DFT results

When HgInAlTe<sub>4</sub> (I-4, no. 82) is calculated with r²SCAN+rVV10, the ΔE<sub>f</sub> is -0.42 eV/atom. When HfZr<sub>3</sub>N<sub>4</sub> (Cmmm, no. 65) is calculated with DFT-r2SCAN, the modulus of elasticity in shear is 161 GPa and the elastic modulus (E) is 402 GPa. When the (210) surface plane of Zn<sub>2</sub>SnSiN<sub>4</sub> (Pc, no. 7) is calculated with DFT-r2SCAN (remark: may be polar), the E<sub>surf</sub> is 1.86 J m⁻². We ran DFT-r2SCAN on BaRu<sub>3</sub>O<sub>9</sub> (P2<sub>1</sub>/m, no. 11) and found that its modulus of elasticity in shear is 74 GPa and its elastic modulus (E) is 183 GPa. We ran r²SCAN+rVV10 on KAgTe (Pnma) and found that its ρ<sub>calc</sub> is 5.36 g/cm³, its energy relative to competing phases is 12 meV per atom and its E<sub>coh</sub> is 2.93 eV/atom. When the (100) surface of Ag2SnSe2S (Cmc21) is calculated with DD-RSH-CAM, as a correction to r²SCAN+rVV10, the DD-RSH-CAM ionization potential is 5.96 eV and the depth of the DD-RSH-CAM conduction band minimum below the vacuum level is 4.77 eV. When In<sub>3</sub>AlO<sub>6</sub> (R-3, no. 148) is calculated with DFT-r2SCAN, the ρ<sub>calc</sub> is 6.56 g/cm³, the energy relative to competing phases is 25 meV per atom and the E<sub>coh</sub> is 4.97 eV/atom. We ran r²SCAN+rVV10 on the (102) surface plane of Ca<sub>3</sub>SnSe<sub>4</sub> (Pmmm, no. 47) and found that its E<sub>surf</sub> is 0.48 J m⁻².